amorphous Zr41Si11N48 | DFT-r2SCAN (remark: not checked against measurements; a learned potential made the glass; so fast a quench may leave fewer than a real film has) | mean number of N neighbors of a Si atom (within 2.2 Å) 1.2